Relaxed structures from a DFT study of these cases:
- a Si vacancy with added H near the interface of Si3N4 on Si(001)
- a Si vacancy near the interface of Si3N4 on Si(001)

They can include metastable forms and reference structures, such as a clean host or a free molecule. Learned potentials proposed many of the starting structures, and made any amorphous part.

A periodic cell (H19N72Si162, charge -3), relaxed in r2SCAN:
253
Lattice="11.5491 0 0 0 11.5491 0 0.5542 0.4135 28.1478" pbc="T T T"
N 6.865 3.538 0.021
Si 6.57 8.952 0.046
N 11.404 5.033 0.07
N 6.565 10.64 0.119
H 0.138 5.981 0.286
N 4.043 3.939 0.451
N 4.165 0.226 0.566
Si 9.72 0.462 0.793
Si 9.931 4.567 0.978
Si 9.725 8.468 0.97
Si 2.485 3.471 1.138
Si 5.644 3.81 1.21
Si 2.556 11.529 1.239
Si 2.821 7.747 1.329
Si 5.654 11.425 1.411
Si 5.215 7.848 1.549
Si 9.972 2.382 2.214
Si 2.133 5.684 2.341
Si 9.777 6.401 2.372
Si 5.888 5.821 2.507
Si 9.637 10.216 2.473
Si 5.994 1.934 2.575
Si 2.171 9.657 2.584
Si 2.272 1.824 2.7
Si 5.723 9.695 2.931
Si 8.037 2.192 3.721
Si 0.194 6.082 3.697
Si 0.208 2.18 3.784
Si 7.877 6.072 3.768
Si 0.104 9.913 3.769
Si 3.97 5.797 3.891
Si 7.832 9.876 3.951
Si 4.148 1.958 4.056
Si 3.849 9.758 4.228
Si 0.189 4.141 5.113
Si 7.935 4.108 5.122
Si 0.171 7.952 5.14
Si 0.169 0.262 5.192
Si 7.896 0.304 5.221
Si 7.859 7.911 5.237
Si 4.05 3.956 5.309
Si 3.953 7.726 5.331
Si 4.009 0.153 5.497
Si 9.834 4.106 6.524
Si 9.814 7.89 6.547
Si 9.812 0.237 6.593
Si 2.065 4.066 6.575
Si 6.025 4.066 6.569
Si 2.018 7.876 6.622
Si 5.942 7.866 6.606
Si 2.014 0.241 6.69
Si 6.019 0.225 6.687
Si 9.816 2.205 7.928
Si 9.811 9.819 7.91
Si 2.043 2.19 7.998
Si 5.98 2.183 7.991
Si 2.052 5.967 7.978
Si 5.976 5.965 7.975
Si 9.817 5.995 7.951
Si 2.065 9.806 7.975
Si 5.982 9.792 7.973
Si 4.012 2.197 9.312
Si 7.914 2.207 9.332
Si 4.012 5.992 9.302
Si 7.893 5.982 9.339
Si 4.023 9.825 9.298
Si 7.916 9.796 9.311
Si 11.694 9.808 9.33
Si 11.689 2.208 9.364
Si 11.711 5.972 9.366
Si 4.021 0.222 10.603
Si 7.899 0.226 10.592
Si 11.716 0.223 10.624
Si 4.002 4.111 10.704
Si 4.019 7.904 10.693
Si 7.887 7.896 10.718
Si 11.724 7.897 10.73
Si 7.859 4.106 10.768
Si 11.745 4.104 10.79
Si 5.974 0.345 11.91
Si 9.8 0.182 11.974
Si 2.09 0.337 11.95
Si 5.892 4.085 12.103
Si 9.802 4.061 12.118
Si 9.801 7.808 12.107
Si 2.111 7.928 12.105
Si 5.94 7.922 12.075
Si 2.141 4.087 12.155
Si 9.797 9.792 13.337
Si 2.105 9.98 13.316
Si 5.958 9.986 13.262
Si 2.427 2.126 13.445
Si 5.606 2.13 13.397
Si 9.801 2.07 13.36
Si 5.842 6.027 13.504
Si 9.81 5.923 13.601
Si 2.199 6.045 13.553
Si 7.722 2.014 14.446
Si 0.306 2.029 14.51
Si 4.052 10.4 14.6
Si 7.854 9.77 14.655
Si 11.725 9.804 14.685
Si 7.771 5.843 14.879
Si 11.817 5.92 14.956
Si 4.044 6.214 15.062
H 3.981 3.703 15.556
Si 4.123 8.486 15.868
Si 7.821 11.741 15.911
Si 7.832 3.705 16.038
Si 11.672 11.746 15.981
Si 11.783 3.757 16.075
Si 7.759 7.865 16.099
Si 11.852 7.977 16.207
Si 4.021 0.533 16.338
Si 4 2.866 16.778
Si 9.697 0.68 17.243
Si 9.807 3.15 17.222
H 9.609 9.78 17.161
Si 9.736 8.283 17.263
Si 5.896 8.517 17.422
Si 2.369 8.667 17.368
Si 1.965 11.719 17.448
Si 6.057 11.62 17.468
Si 6.229 3.049 17.681
Si 1.79 3.139 17.782
N 6.126 10.053 18.247
N 2.076 10.183 18.302
N 6.462 1.424 18.546
N 2.773 7.406 18.525
N 1.48 1.516 18.553
H 6.299 6.518 18.569
N 5.652 7.298 18.659
N 9.811 3.961 18.865
N 6.671 4.253 18.945
H 11.588 7.127 18.882
H 6.909 9.994 18.909
N 1.355 4.421 18.96
Si 4.184 6.783 19.349
N 4.035 5.052 19.431
Si 9.888 11.135 19.384
Si 1.363 7.292 19.51
N 11.097 9.867 19.469
Si 9.8 8.68 19.577
Si 8.246 4.024 19.674
Si 11.332 4.189 19.751
Si 1.21 10.096 19.808
Si 0.685 1.286 20.104
N 8.703 10.03 20.09
Si 5.384 4.241 20.158
Si 2.49 4.844 20.236
N 10.578 0.785 20.35
Si 6.478 1.629 20.259
H 9.965 1.577 20.514
N 1.602 8.675 20.562
N 5.128 2.643 20.692
N 7.847 2.601 20.675
N 0.45 2.859 20.68
N 1.764 6.284 20.789
H 4.003 10.194 20.882
N 1.541 11.472 20.862
N 9.307 7.741 20.987
H 6.13 8.637 21.045
N 8.401 5.036 21.086
N 4.17 7.139 21.155
N 10.964 5.046 21.263
N 6.019 0.524 21.55
Si 2.586 7.675 21.507
N 5.794 5.048 21.648
H 6.523 5.746 21.558
Si 8.351 9.189 21.578
Si 9.608 6.131 21.667
N 3.098 4.335 21.804
N 6.623 9.175 21.758
N 3.994 10.369 21.89
Si 8.295 3.597 22.017
Si 11.248 3.48 22.053
Si 4.89 1.759 22.15
Si 4.302 5.669 22.176
Si 2.647 11.438 22.225
Si 5.707 10.536 22.3
N 3.174 1.539 22.367
N 9.783 2.803 22.429
H 11.602 8.69 22.401
Si 2.509 3.077 22.826
H 11.033 11.557 22.794
N 11.32 7.962 23.048
N 2.429 8.049 23.102
N 0.826 3.025 23.223
N 8.972 9.53 23.219
N 9.3 6.403 23.413
N 7.975 3.804 23.736
N 5.444 2.012 23.814
Si 9.826 8.076 23.812
N 2.113 10.813 23.818
N 10.904 11.514 23.807
N 8.228 0.934 23.861
Si 9.097 2.413 23.926
N 4.235 5.922 23.891
Si 1.116 7.412 23.918
N 6.059 10.797 24.012
N 1.368 5.769 24.076
H 4.454 7.906 24.232
Si 9.239 11.069 24.166
Si 2.679 9.219 24.305
Si 6.591 0.861 24.435
N 3.091 3.507 24.366
H 0.606 5.251 24.503
Si 8.402 5.324 24.48
Si 2.84 5.183 24.721
N 4.311 8.798 24.697
Si 11.981 2.724 24.84
Si 0.812 11.521 24.768
N 7.052 6.297 24.885
Si 5.505 5.627 25.001
N 10.274 2.491 25.096
Si 4.476 2.781 25.059
N 1.414 8.408 25.32
Si 5.563 9.751 25.294
N 1.3 1.471 25.531
N 10.105 8.386 25.544
N 5.247 4.128 25.781
N 8.82 10.826 25.848
N 11.951 4.072 25.896
N 9.129 4.888 26.015
N 11.904 10.697 26.142
N 6.583 0.995 26.181
N 3.934 1.719 26.308
Si 10.313 3.718 26.257
N 6.988 8.832 26.28
Si 11.675 9.02 26.255
Si 8.828 9.215 26.347
Si 6.771 7.07 26.439
N 2.821 5.329 26.465
N 4.752 10.565 26.525
N 5.196 6.511 26.554
Si 2.315 1.71 26.934
Si 5.045 0.623 26.997
H 4.043 10.028 27.005
Si 8.012 11.932 27.023
Si 1.425 4.572 27.145
Si 4.447 5.055 27.056
H 10.273 3.265 27.644
Si 8.595 5.088 27.683
N 7.795 6.583 27.684
Si 12.006 11.07 27.82
N 9.046 1.328 27.884
N 2.067 3.18 27.925
H 2.997 8.352 28.044
N 11.611 9.238 28.023
N 2.048 11.879 27.991
H 7.755 2.983 28.118
H 8.379 7.316 28.076
N 8.851 8.998 28.058

A periodic cell (H19N72Si162, charge -1), relaxed in r2SCAN:
253
Lattice="11.5491 0 0 0 11.5491 0 0.5542 0.4135 28.1478" pbc="T T T"
N 6.868 3.537 0.024
Si 6.572 8.954 0.043
N 11.411 5.033 0.079
N 6.571 10.642 0.124
H 0.124 5.994 0.264
N 4.044 3.94 0.458
N 4.168 0.226 0.575
Si 9.724 0.464 0.788
Si 9.934 4.568 0.974
Si 9.726 8.47 0.969
Si 2.487 3.469 1.139
Si 5.646 3.809 1.208
Si 2.559 11.528 1.24
Si 2.823 7.744 1.323
Si 5.66 11.424 1.412
Si 5.217 7.849 1.545
Si 9.976 2.383 2.206
Si 2.134 5.681 2.334
Si 9.778 6.402 2.367
Si 5.89 5.822 2.5
Si 9.638 10.219 2.471
Si 6 1.934 2.572
Si 2.173 9.653 2.579
Si 2.276 1.822 2.7
Si 5.727 9.692 2.93
Si 8.044 2.192 3.712
Si 0.193 6.082 3.689
Si 0.21 2.18 3.776
Si 7.88 6.073 3.758
Si 0.104 9.912 3.759
Si 3.972 5.796 3.881
Si 7.837 9.874 3.947
Si 4.154 1.958 4.051
Si 3.85 9.758 4.221
Si 0.189 4.142 5.1
Si 7.939 4.11 5.107
Si 0.171 7.953 5.127
Si 0.172 0.261 5.176
Si 7.901 0.305 5.209
Si 7.866 7.908 5.227
Si 4.054 3.957 5.297
Si 3.957 7.723 5.317
Si 4.012 0.152 5.488
Si 9.836 4.109 6.51
Si 9.818 7.888 6.543
Si 9.818 0.235 6.577
Si 2.066 4.07 6.555
Si 6.031 4.069 6.551
Si 2.018 7.878 6.599
Si 5.948 7.868 6.584
Si 2.015 0.24 6.674
Si 6.024 0.224 6.67
Si 9.82 2.204 7.905
Si 9.823 5.989 7.948
Si 5.992 9.79 7.949
Si 9.819 9.823 7.903
Si 2.042 2.192 7.973
Si 5.988 2.186 7.968
Si 2.053 5.971 7.954
Si 5.985 5.97 7.952
Si 2.065 9.804 7.95
Si 4.015 2.203 9.274
Si 7.92 2.207 9.309
Si 11.692 2.209 9.342
Si 4.017 6.02 9.259
Si 7.893 5.993 9.327
Si 4.027 9.806 9.256
Si 7.919 9.792 9.297
Si 11.705 9.798 9.318
Si 11.723 5.978 9.357
Si 4.027 0.208 10.533
Si 7.924 0.23 10.569
Si 11.709 0.227 10.597
Si 4.006 4.138 10.639
Si 7.879 4.102 10.739
Si 4.027 7.909 10.679
Si 7.897 7.9 10.711
Si 11.733 7.897 10.731
Si 11.735 4.097 10.768
Si 2.116 0.265 11.897
Si 5.964 0.279 11.852
Si 5.88 4.17 12.049
Si 9.809 11.708 11.969
Si 9.805 4.084 12.115
Si 2.163 4.161 12.106
Si 9.808 7.808 12.1
Si 2.125 7.929 12.097
Si 5.947 7.933 12.059
Si 5.69 2.154 13.216
Si 2.369 2.139 13.27
Si 9.81 2.071 13.307
Si 9.804 9.781 13.344
Si 2.114 9.964 13.331
Si 5.955 9.975 13.275
Si 5.856 6.057 13.507
Si 9.819 5.934 13.606
Si 2.213 6.066 13.57
Si 7.706 2.014 14.51
Si 0.34 2.03 14.573
Si 4.054 10.387 14.616
Si 7.859 9.764 14.656
Si 11.727 9.796 14.69
Si 7.782 5.857 14.88
Si 11.824 5.931 14.961
Si 4.068 6.223 15.062
H 3.931 3.701 15.57
Si 4.13 8.483 15.893
Si 7.826 11.72 15.931
Si 11.674 11.727 16.001
Si 7.828 3.734 16.062
Si 11.789 3.78 16.1
Si 7.763 7.869 16.111
Si 11.858 7.98 16.22
Si 4.024 0.523 16.358
Si 3.99 2.871 16.799
H 9.618 9.782 17.137
Si 9.807 3.158 17.241
Si 9.7 0.682 17.26
Si 9.742 8.287 17.273
Si 5.903 8.514 17.445
Si 2.374 8.665 17.387
Si 6.063 11.617 17.493
Si 1.964 11.715 17.473
Si 6.227 3.057 17.704
Si 1.788 3.137 17.812
N 6.135 10.052 18.261
N 2.076 10.182 18.311
N 2.771 7.4 18.529
N 6.454 1.431 18.551
N 1.481 1.513 18.562
H 6.303 6.516 18.59
N 5.65 7.293 18.664
N 9.811 3.964 18.866
H 11.593 7.122 18.88
H 6.903 9.994 18.942
N 6.669 4.256 18.953
N 1.356 4.42 18.969
N 4.035 5.047 19.432
Si 4.183 6.78 19.364
Si 9.888 11.132 19.407
Si 1.361 7.287 19.522
N 11.097 9.869 19.463
Si 9.797 8.682 19.589
Si 8.245 4.027 19.689
Si 11.333 4.191 19.768
Si 1.209 10.095 19.825
Si 0.687 1.285 20.126
N 8.701 10.032 20.093
Si 5.382 4.243 20.177
N 10.578 0.792 20.35
Si 6.479 1.631 20.277
Si 2.495 4.841 20.253
H 9.964 1.575 20.548
N 1.601 8.671 20.564
N 5.129 2.644 20.699
N 7.852 2.601 20.676
N 0.453 2.86 20.689
N 1.765 6.281 20.797
H 4.009 10.209 20.884
N 1.54 11.47 20.871
N 9.303 7.74 20.985
N 8.404 5.036 21.092
H 6.119 8.616 21.073
N 4.17 7.138 21.159
N 10.964 5.046 21.269
Si 2.586 7.675 21.519
N 6.019 0.522 21.553
H 6.526 5.751 21.569
Si 8.347 9.187 21.591
N 5.797 5.053 21.656
Si 9.61 6.134 21.677
N 3.106 4.333 21.811
N 6.622 9.174 21.764
N 3.994 10.369 21.893
Si 8.299 3.597 22.028
Si 11.25 3.48 22.067
Si 4.889 1.757 22.162
Si 4.304 5.671 22.191
Si 2.651 11.436 22.241
Si 5.707 10.533 22.312
N 3.173 1.539 22.37
N 9.785 2.798 22.432
H 11.607 8.716 22.44
Si 2.512 3.076 22.839
H 11.038 11.551 22.8
N 11.32 7.956 23.047
N 2.429 8.049 23.11
N 0.829 3.024 23.23
N 8.977 9.53 23.222
N 9.301 6.404 23.418
N 7.979 3.805 23.741
N 5.446 2.013 23.82
Si 9.829 8.075 23.822
N 2.114 10.811 23.825
N 10.906 11.513 23.812
N 8.229 0.933 23.863
Si 9.099 2.411 23.934
N 4.237 5.924 23.901
Si 1.115 7.408 23.925
N 6.06 10.797 24.019
N 1.37 5.765 24.078
H 4.454 7.903 24.246
Si 9.241 11.07 24.172
Si 2.68 9.217 24.316
Si 6.593 0.861 24.442
N 3.094 3.508 24.375
H 0.61 5.248 24.511
Si 8.403 5.325 24.486
Si 2.84 5.184 24.73
N 4.312 8.8 24.703
Si 11.983 2.724 24.849
Si 0.814 11.522 24.775
N 7.054 6.3 24.89
Si 5.509 5.629 25.01
N 10.276 2.492 25.101
Si 4.48 2.783 25.068
N 1.413 8.405 25.325
Si 5.563 9.752 25.302
N 1.302 1.47 25.537
N 10.107 8.387 25.55
N 5.251 4.13 25.789
N 11.954 4.073 25.901
N 8.823 10.828 25.853
N 9.132 4.891 26.019
N 11.906 10.696 26.148
N 6.585 0.996 26.187
N 3.936 1.721 26.316
Si 10.315 3.721 26.261
N 6.99 8.835 26.288
Si 11.676 9.019 26.261
Si 6.773 7.071 26.446
Si 8.831 9.217 26.351
N 2.823 5.33 26.472
N 4.755 10.566 26.535
N 5.198 6.513 26.562
Si 2.317 1.711 26.939
Si 5.047 0.624 27.002
H 4.037 10.033 27.006
Si 8.015 11.934 27.026
Si 4.449 5.058 27.061
Si 1.426 4.573 27.15
H 10.275 3.27 27.65
Si 8.595 5.09 27.684
N 7.794 6.584 27.694
Si 12.011 11.068 27.823
N 9.047 1.333 27.888
N 2.067 3.181 27.933
H 2.998 8.348 28.04
N 11.616 9.237 28.03
N 2.05 11.88 27.997
H 7.758 2.982 28.116
H 8.385 7.317 28.077
N 8.853 8.999 28.062

A periodic cell (H19N72Si162, charge -2, net moment 1 μB), relaxed in r2SCAN:
253
Lattice="11.5491 0 0 0 11.5491 0 0.5542 0.4135 28.1478" pbc="T T T"
N 6.862 3.538 0.021
Si 6.567 8.953 0.042
N 11.404 5.033 0.073
N 6.565 10.641 0.12
H 0.126 5.988 0.272
N 4.04 3.94 0.453
N 4.163 0.226 0.569
Si 9.718 0.463 0.789
Si 9.929 4.567 0.974
Si 9.721 8.469 0.968
Si 2.482 3.471 1.137
Si 5.641 3.81 1.207
Si 2.554 11.528 1.238
Si 2.818 7.745 1.323
Si 5.654 11.424 1.41
Si 5.213 7.848 1.545
Si 9.97 2.382 2.209
Si 2.13 5.682 2.336
Si 9.774 6.401 2.368
Si 5.885 5.822 2.502
Si 9.633 10.216 2.471
Si 5.993 1.935 2.572
Si 2.169 9.655 2.579
Si 2.271 1.823 2.699
Si 5.721 9.694 2.929
Si 8.037 2.192 3.716
Si 0.19 6.082 3.692
Si 0.205 2.179 3.779
Si 7.874 6.072 3.761
Si 0.101 9.912 3.762
Si 3.968 5.796 3.884
Si 7.831 9.875 3.949
Si 4.147 1.957 4.052
Si 3.846 9.758 4.223
Si 0.185 4.141 5.105
Si 7.933 4.109 5.113
Si 0.169 7.952 5.132
Si 0.167 0.261 5.183
Si 7.894 0.305 5.214
Si 7.858 7.909 5.231
Si 4.048 3.956 5.301
Si 3.952 7.724 5.321
Si 4.007 0.152 5.491
Si 9.832 4.107 6.515
Si 9.813 7.888 6.543
Si 9.811 0.235 6.583
Si 2.062 4.067 6.563
Si 6.024 4.067 6.559
Si 2.017 7.876 6.609
Si 5.941 7.867 6.594
Si 2.011 0.24 6.681
Si 6.017 0.224 6.678
Si 9.814 2.205 7.914
Si 9.817 5.992 7.949
Si 9.81 9.82 7.905
Si 2.039 2.19 7.984
Si 5.981 2.184 7.979
Si 2.05 5.968 7.965
Si 5.976 5.967 7.963
Si 2.062 9.804 7.961
Si 5.983 9.791 7.96
Si 4.01 2.2 9.291
Si 7.914 2.207 9.318
Si 4.011 6.004 9.281
Si 7.89 5.988 9.33
Si 4.022 9.815 9.277
Si 7.913 9.794 9.304
Si 11.696 9.801 9.321
Si 11.686 2.209 9.351
Si 11.714 5.974 9.36
Si 4.021 0.215 10.569
Si 7.906 0.228 10.579
Si 11.707 0.224 10.606
Si 4.003 4.122 10.673
Si 7.864 4.106 10.749
Si 4.019 7.905 10.685
Si 7.886 7.897 10.714
Si 11.724 7.897 10.729
Si 11.737 4.101 10.778
Si 2.096 0.298 11.919
Si 5.966 0.316 11.882
Si 9.8 11.719 11.967
Si 2.148 4.126 12.128
Si 5.887 4.122 12.076
Si 9.799 4.074 12.112
Si 9.799 7.808 12.101
Si 2.113 7.927 12.099
Si 5.938 7.926 12.069
Si 5.641 2.143 13.316
Si 9.799 2.071 13.328
Si 9.796 9.787 13.338
Si 2.105 9.971 13.322
Si 5.952 9.982 13.266
Si 2.377 2.13 13.354
Si 5.841 6.039 13.506
Si 9.809 5.927 13.601
Si 2.202 6.056 13.56
Si 0.308 2.027 14.539
Si 7.714 2.015 14.473
Si 4.048 10.393 14.607
Si 7.851 9.767 14.653
Si 11.721 9.798 14.686
Si 7.77 5.85 14.878
Si 11.815 5.925 14.955
Si 4.048 6.213 15.067
H 3.964 3.696 15.561
Si 4.122 8.483 15.877
Si 7.82 11.732 15.919
Si 7.828 3.718 16.048
Si 11.667 11.734 15.991
Si 11.781 3.768 16.085
Si 7.756 7.867 16.103
Si 11.851 7.976 16.211
Si 4.017 0.526 16.348
Si 3.995 2.866 16.787
H 9.611 9.78 17.148
Si 9.803 3.154 17.233
Si 9.694 0.679 17.252
Si 9.735 8.284 17.266
Si 5.894 8.515 17.43
Si 2.368 8.665 17.375
Si 6.057 11.618 17.477
Si 1.959 11.715 17.459
Si 6.227 3.051 17.691
Si 1.786 3.138 17.794
N 6.127 10.053 18.251
N 2.071 10.181 18.305
N 6.455 1.427 18.548
N 2.769 7.403 18.526
N 1.477 1.514 18.556
H 6.298 6.518 18.578
N 5.647 7.296 18.66
N 9.807 3.962 18.866
N 6.667 4.253 18.948
H 11.587 7.125 18.88
H 6.903 9.994 18.922
N 1.352 4.42 18.963
N 4.031 5.05 19.43
Si 4.18 6.781 19.354
Si 9.884 11.133 19.395
Si 1.359 7.29 19.515
N 11.093 9.867 19.466
Si 9.794 8.68 19.582
Si 8.242 4.025 19.681
Si 11.329 4.19 19.758
Si 1.206 10.095 19.815
Si 0.683 1.285 20.113
N 8.697 10.03 20.091
Si 5.379 4.242 20.166
Si 2.489 4.842 20.243
N 10.575 0.788 20.349
Si 6.475 1.629 20.267
H 9.961 1.576 20.53
N 1.599 8.673 20.562
N 5.125 2.643 20.694
N 7.845 2.601 20.675
N 0.448 2.86 20.683
N 1.761 6.282 20.791
H 4.002 10.2 20.882
N 1.537 11.471 20.865
N 9.301 7.74 20.985
N 8.399 5.036 21.089
H 6.119 8.624 21.061
N 4.167 7.138 21.156
N 10.961 5.046 21.265
Si 2.583 7.674 21.512
N 6.016 0.523 21.55
H 6.521 5.748 21.562
Si 8.345 9.188 21.583
N 5.792 5.05 21.651
Si 9.606 6.132 21.671
N 3.098 4.334 21.806
N 6.618 9.173 21.761
N 3.99 10.369 21.89
Si 8.293 3.597 22.022
Si 11.245 3.48 22.058
Si 4.886 1.758 22.154
Si 4.299 5.67 22.182
Si 2.645 11.437 22.232
Si 5.703 10.534 22.305
N 3.17 1.539 22.368
N 9.781 2.801 22.43
H 11.601 8.703 22.419
Si 2.507 3.076 22.831
H 11.031 11.555 22.796
N 11.317 7.96 23.046
N 2.426 8.049 23.105
N 0.824 3.024 23.226
N 8.97 9.53 23.219
N 9.297 6.404 23.415
N 7.973 3.805 23.738
N 5.441 2.013 23.815
Si 9.824 8.076 23.815
N 2.11 10.812 23.82
N 10.901 11.514 23.808
N 8.225 0.934 23.861
Si 9.095 2.412 23.93
N 4.233 5.923 23.895
Si 1.112 7.41 23.92
N 6.055 10.797 24.015
N 1.365 5.767 24.075
H 4.45 7.905 24.238
Si 9.236 11.069 24.167
Si 2.676 9.218 24.309
Si 6.588 0.861 24.437
N 3.089 3.508 24.369
H 0.604 5.249 24.504
Si 8.399 5.324 24.482
Si 2.836 5.184 24.724
N 4.308 8.799 24.699
Si 11.978 2.724 24.843
Si 0.809 11.522 24.77
N 7.05 6.298 24.887
Si 5.503 5.628 25.004
N 10.271 2.491 25.098
Si 4.474 2.782 25.062
N 1.41 8.406 25.322
Si 5.559 9.751 25.296
N 1.297 1.471 25.533
N 10.102 8.386 25.546
N 5.245 4.129 25.784
N 8.818 10.827 25.849
N 11.949 4.073 25.897
N 9.127 4.889 26.016
N 11.901 10.697 26.143
N 6.58 0.996 26.183
N 3.931 1.72 26.311
Si 10.311 3.719 26.258
N 6.986 8.833 26.283
Si 11.672 9.02 26.256
Si 8.826 9.216 26.348
Si 6.769 7.07 26.441
N 2.818 5.33 26.467
N 4.751 10.565 26.529
N 5.194 6.512 26.557
Si 2.312 1.711 26.935
Si 5.042 0.624 26.998
H 4.037 10.03 27.005
Si 8.01 11.933 27.023
Si 1.422 4.572 27.146
Si 4.444 5.057 27.057
H 10.274 3.269 27.646
Si 8.591 5.088 27.682
N 7.791 6.583 27.688
Si 12.005 11.069 27.82
N 9.042 1.331 27.884
N 2.063 3.181 27.927
H 2.995 8.349 28.04
N 11.61 9.238 28.025
N 2.045 11.88 27.992
H 7.752 2.982 28.115
H 8.38 7.316 28.074
N 8.848 8.999 28.058
